| formula | space group | functional | mean surface energy of the equilibrium shape [J/m²] | flatness of the equilibrium shape |
|---|---|---|---|---|
| AgZnSiO2(BO3) | I-4 | r2SCAN meta-GGA | 0.57 | 1 |